HSE06 ΔSCF on r²SCAN+rVV10 geometries predicts that a surface O atom (bonded to Si, and to Hf of the adsorbate; 0.1 Å above the adsorbate-free surface's top heavy atom) beside the adsorbed product of the step O-Hf(MeCp)2(OMe)* → O-HfH(MeCp)2* + H2C=O (earlier: Hf(MeCp)2Me(OMe) binds at O-H and loses Me as CH4) on α-cristobalite SiO2(101) with 4.9 Q³ silanols/nm² (coverage 0.61 per nm²) (remark: its lab check passed, but had no case like this; the product may have lower forms) has a binding energy Eb of the oxygen 1s level with respect to the vacuum level of the surface without adsorbates (calibrated to one measured line) of 536.48 eV and a XPS chemical shift of O 1s from the substrate component of -1.48 eV.